Calculated properties

LiRa$_{2}$IO$_{6}$ in Fm$\bar{3}$m was studied in r²SCAN, where its mean Bader basin volume (Li) equals 3.7 Å³, its mean Bader basin volume (Ra) equals 25.0 Å³, its mean Bader basin volume (I) equals 8.3 Å³ and its mean Bader basin volume (O) equals 14.2 Å³. elpasolite Cs$_{2}$LiLaCl$_{6}$ was studied in r2SCAN+rVV10, where its field gradient Vzz (Cs) equals 0.00 ×10²¹ V/m², its field gradient Vzz (Li) equals 0.00 ×10²¹ V/m², its field gradient Vzz (La) equals 0.00 ×10²¹ V/m², its field gradient Vzz (Cl) equals 2.26 ×10²¹ V/m², its field gradient's asymmetry (Cl) equals 0.00 and its quadrupole coupling size (Cl) equals 4.47 MHz.